Q: What does r2SCAN give for Ti2CoNi2Si4 (P3m1)?
A: The volume is 13.7 Å3/atom.

Task: estimate the r2SCAN result for Mg3RhAl3Si2 (P-62m).
Answer: volume 16.9 Å3/atom